Formula	Symmetry	Theory	DOS near E_F (about ±0.4 eV) [states/eV per atom]
CaCo₂SiP	Fmm2	optB88-vdW	0.686